Sr₄Ti₃O₁₀ in the Ruddlesden-Popper structure with 1 substitutional Sn on the Ti sublattice per 2-formula-unit cell, stress-free, space group C2/m, the ideal Ruddlesden-Popper cell's axes a ≤ b; GGA-PBEsol (remark: the same calculation in r2SCAN+rVV10 missed its lab check); soft-mode wavenumber along a: 78 1/cm; soft phonon frequency for polarization along b: 79 1/cm; soft-mode frequency (E ∥ c): 133 1/cm; a-axis soft-mode contribution normalized to the a-axis ionic dielectric constant: 0.19; fractional soft-mode contribution to ε_ion along b: 0.17; soft-mode fraction of the ionic dielectric constant along c: 0.29
perovskite (SrTiO₃)_8 containing 6 substitutional Ca at Sr positions, one quasi-random cell, stress-free, space group P42mc, pseudocubic axes a ≤ b ≤ c; GGA-PBEsol (remark: the same calculation in r2SCAN+rVV10 missed its lab check; the perovskite cell's tilts and polarity may come from its cation order; the cell is polar, so this may be a frozen ferroelectric's response; omits the quantum motion that keeps real SrTiO3 non-polar); soft-mode wavenumber along a: 81 1/cm; soft phonon frequency for polarization along b: 81 1/cm; soft-mode frequency (E ∥ c): 98 1/cm; a-axis soft-mode contribution normalized to the a-axis ionic dielectric constant: 0.62; fractional soft-mode contribution to ε_ion along b: 0.62; soft-mode fraction of the ionic dielectric constant along c: 0.37
rutile modification of TiO₂, (001) film strained 25% of the way to the lattice of IrO2, space group P42/mnm, the ideal rutile cell's axes a ≤ b; DFT-LDA (remark: the same calculation in r2SCAN+rVV10 missed its lab check; r2SCAN+rVV10 missed a lab check of how strain shifts anatase's soft mode; undoped rutile TiO2 comes out much too soft); soft-mode wavenumber along a: 139 1/cm; soft phonon frequency for polarization along b: 139 1/cm; soft-mode frequency (E ∥ c): 135 1/cm; a-axis soft-mode contribution normalized to the a-axis ionic dielectric constant: 0.97; fractional soft-mode contribution to ε_ion along b: 0.97; soft-mode fraction of the ionic dielectric constant along c: 1
rutile TiO2 with 2 Al for Ti and 1 O vacancy in 8 formula units, lowest arrangement found, (110) film strained 50% of the way to the lattice of SnO2, space group Cm, the ideal rutile cell's axes a ≤ b; DFT-LDA (remark: the same calculation in r2SCAN+rVV10 missed its lab check; functionals disagree on whether it's polar; the cell is polar, so this may be a frozen ferroelectric's response; r2SCAN+rVV10 missed a lab check of how strain shifts anatase's soft mode; undoped rutile TiO2 comes out much too soft); soft-mode wavenumber along a: 40 1/cm; soft phonon frequency for polarization along b: 40 1/cm; soft-mode frequency (E ∥ c): 188 1/cm; a-axis soft-mode contribution normalized to the a-axis ionic dielectric constant: 0.37; fractional soft-mode contribution to ε_ion along b: 0.37; soft-mode fraction of the ionic dielectric constant along c: 0.27
anatase TiO2 with 1 Ba for Ti and 2 interstitial H in 8 formula units, lowest arrangement found, stress-free, space group P1, the ideal anatase cell's axes a ≤ b; DFT-LDA (remark: the same calculation in r2SCAN+rVV10 missed its lab check); soft-mode wavenumber along a: 255 1/cm; soft phonon frequency for polarization along b: 251 1/cm; soft-mode frequency (E ∥ c): 275 1/cm; a-axis soft-mode contribution normalized to the a-axis ionic dielectric constant: 0.36; fractional soft-mode contribution to ε_ion along b: 0.44; soft-mode fraction of the ionic dielectric constant along c: 0.13
rutile TiO₂ with 2 Ti replaced by In and 1 by W in a supercell of 8 formula units, lowest arrangement found, stress-free, space group Imm2, the ideal rutile cell's axes a ≤ b; GGA-PBEsol (remark: the same calculation in r2SCAN+rVV10 missed its lab check; the cell is polar, so this may be a frozen ferroelectric's response; undoped rutile TiO2 comes out much too soft); soft-mode wavenumber along a: 45 1/cm; soft phonon frequency for polarization along b: 45 1/cm; soft-mode frequency (E ∥ c): 63 1/cm; a-axis soft-mode contribution normalized to the a-axis ionic dielectric constant: 0.82; fractional soft-mode contribution to ε_ion along b: 0.82; soft-mode fraction of the ionic dielectric constant along c: 0.37
oxygen-deficient Y-doped rutile TiO₂ (2 Ti-site Y and 1 O vacancy in 12 f.u.), lowest arrangement found, stress-free, space group P1, the ideal rutile cell's axes a ≤ b; DFT-LDA (remark: the same calculation in r2SCAN+rVV10 missed its lab check; the rutile cell can't hold a distortion that may lower it; functionals disagree on whether it's polar; the soft mode is very sensitive to the pseudopotentials; the cell is polar, so this may be a frozen ferroelectric's response; undoped rutile TiO2 comes out much too soft); soft-mode wavenumber along a: 35 1/cm; soft phonon frequency for polarization along b: 35 1/cm; soft-mode frequency (E ∥ c): 65 1/cm; a-axis soft-mode contribution normalized to the a-axis ionic dielectric constant: 0.16; fractional soft-mode contribution to ε_ion along b: 0.35; soft-mode fraction of the ionic dielectric constant along c: 0.20
(Bi, Ta) co-doped anatase TiO₂ (1 Bi_Ti + 1 Ta_Ti in 8 f.u.), lowest arrangement found, stress-free, space group P1, the ideal anatase cell's axes a ≤ b; r2SCAN+rVV10 (remark: this method missed its lab check; the cell is polar, so this may be a frozen ferroelectric's response); soft-mode wavenumber along a: 138 1/cm; soft phonon frequency for polarization along b: 130 1/cm; soft-mode frequency (E ∥ c): 229 1/cm; a-axis soft-mode contribution normalized to the a-axis ionic dielectric constant: 0.14; fractional soft-mode contribution to ε_ion along b: 0.12; soft-mode fraction of the ionic dielectric constant along c: 0.12
perovskite (SrTiO₃)_4 cell with Ti occupying 1 of the Sr positions and 1 more left vacant, lowest arrangement found, stress-free, space group P1, pseudocubic axes a ≤ b ≤ c; DFT-LDA (remark: the same calculation in r2SCAN+rVV10 missed its lab check; omits the quantum motion that keeps real SrTiO3 non-polar); soft-mode wavenumber along a: 315 1/cm; soft phonon frequency for polarization along b: 216 1/cm; soft-mode frequency (E ∥ c): 353 1/cm; a-axis soft-mode contribution normalized to the a-axis ionic dielectric constant: 0.17; fractional soft-mode contribution to ε_ion along b: 0.12; soft-mode fraction of the ionic dielectric constant along c: 0.27
perovskite (SrTiO₃)_4 containing 1 substitutional Ba at Sr positions, stress-free, space group Pm, pseudocubic axes a ≤ b ≤ c; GGA-PBEsol (remark: the same calculation in r2SCAN+rVV10 missed its lab check; a lower form of the perovskite cell exists; the cell is polar, so this may be a frozen ferroelectric's response; omits the quantum motion that keeps real SrTiO3 non-polar); soft-mode wavenumber along a: 74 1/cm; soft phonon frequency for polarization along b: 96 1/cm; soft-mode frequency (E ∥ c): 96 1/cm; a-axis soft-mode contribution normalized to the a-axis ionic dielectric constant: 0.89; fractional soft-mode contribution to ε_ion along b: 0.31; soft-mode fraction of the ionic dielectric constant along c: 0.31
perovskite SrTiO3, (110) film clamped to the lattice of SrVO3, space group Imm2, pseudocubic axes a ≤ b; r2SCAN+rVV10 (remark: this method missed its lab check; functionals disagree on whether it's polar; the cell is polar, so this may be a frozen ferroelectric's response; r2SCAN+rVV10 missed a lab check of how strain shifts anatase's soft mode; omits the quantum motion that keeps real SrTiO3 non-polar); soft-mode wavenumber along a: 46 1/cm; soft phonon frequency for polarization along b: 46 1/cm; soft-mode frequency (E ∥ c): 149 1/cm; a-axis soft-mode contribution normalized to the a-axis ionic dielectric constant: 0.73; fractional soft-mode contribution to ε_ion along b: 0.73; soft-mode fraction of the ionic dielectric constant along c: 0.83
perovskite-phase SrTiO₃, (110) film at -0.5% biaxial strain, space group C2/m, pseudocubic axes a ≤ b; DFT-LDA (remark: the same calculation in r2SCAN+rVV10 missed its lab check; functionals disagree on whether it's polar; r2SCAN+rVV10 missed a lab check of how strain shifts anatase's soft mode; omits the quantum motion that keeps real SrTiO3 non-polar); soft-mode wavenumber along a: 69 1/cm; soft phonon frequency for polarization along b: 82 1/cm; soft-mode frequency (E ∥ c): 82 1/cm; a-axis soft-mode contribution normalized to the a-axis ionic dielectric constant: 0.97; fractional soft-mode contribution to ε_ion along b: 0.96; soft-mode fraction of the ionic dielectric constant along c: 0.98